Calculated properties

r2SCAN+rVV10 run on otherwise clean GaAs(001) with the β2(2×4) reconstruction, reaction SiH3* → SiH2* + H* (decomposition of an adsorbed fragment; the group's H moves to a surface As atom that is three or more bonds from its site, and its Si atom bonds to a surface Ga atom that is two bonds from its site) at a threefold atom at the trench's edge and the dimer atom that it bears (Ga-SiH3 and As-H), cell cross-section 2.55 nm² parallel to the surface finished: interatomic distance of the newly created H-As bond in the reaction product = 1.51 Å, interatomic distance of the newly created Si-Ga bond in the reaction product = 2.49 Å